{"compound": "C", "space_group": "Fd-3m", "system": "B on C's site next to B on C's site, charge -1, spin 1/2, about D3d symmetry, nucleus: C with 3 C at 1.53 to 1.54 Å and 1 B at 1.56 Å, 1.56 Å from the atom with the most spin, mean of 6 alike", "method": "PBEsol on HSE06 geometries", "isotropic ¹³C hyperfine coupling a [MHz]": 1.41, "axial ¹³C hyperfine coupling b (A∥ = a + 2b) [MHz]": 3.17, "net spin on the atom (in its Voronoi cell) [electrons]": 0.021}
{"compound": "3C-SiC", "space_group": "F-43m", "system": "P on Si's site next to a vacancy of Si, 3C polytype, charge 0, spin 3/2, about Cs symmetry, nucleus: C with 3 Si at 1.84 Å, with the most spin", "method": "PBEsol on HSE06 geometries", "isotropic ¹³C hyperfine coupling a [MHz]": 33.2, "axial ¹³C hyperfine coupling b (A∥ = a + 2b) [MHz]": 17.1, "net spin on the atom (in its Voronoi cell) [electrons]": 0.605}